Calculated properties

Calculations on Ta-site W impurity at the screw dislocation (b = 1/2⟨111⟩) in Ta (space group Im3̄m) (1/2⟨111⟩ dislocation, line along ⟨111⟩, one defect every 8.5 Å along the dislocation) with DFT (PBEsol) yield a nearest-neighbor distance of W at the dislocation core of 2.73 Å, a net charge of W at the dislocation core from Löwdin population analysis of 0.13 e, a core-centre distance of the minimum-energy site of 5.8 Å and a ΔV/V (Voronoi) of its most favorable site in the clean core of -0.3 %.